First-principles data

Compound & Theory & Remark & Work of separation [J/m²] & Work of adhesion (at most twice the metal's surface energy) [J/m²] \\
\hline
Si₂N₂O(010) (sinoite structure)–Bi(0001) interface & r²SCAN+rVV10 & this method failed its lab check & 0.46 & 0.46 \\